crystal	space group	system	functional	result
Heusler ScAu₂Al	-	(3 3 1) surface	DFT-r2SCAN	work function 4.33 eV
V2FeCo	Fm-3m	-	r²SCAN+rVV10	formation energy -0.05 eV/atom
AgSbTe	P3m1	-	r²SCAN+rVV10	density 6.83 g/cm³; energy above competing phases 49 meV/atom; cohesive energy 2.85 eV/atom; states at Fermi level 0.07 per eV per atom
corundum-type titanium(III) oxide	-	(112̄0) surface	DFT-r2SCAN	surface energy 1.45 J/m2
BaZrWN4	P21	-	DFT-r2SCAN	magnetic moment 0.00 μB/atom
Zr₂Co₂NiCuIn₂	P4̄m2, tetragonal	-	DFT-r2SCAN	largest atomic moment 1.57 μB; magnetisation 0.28 T; size of the spin polarisation at Fermi level 11 %; lead of parallel spins over the best other order 20.4 meV per magnetic atom
Ti₅O₈	Cmc2₁, orthorhombic	-	r²SCAN+U	formation energy -3.18 eV/atom
MgW₂MoN₆	P1, triclinic	-	DFT-r2SCAN	magnetic moment 0.00 μB/atom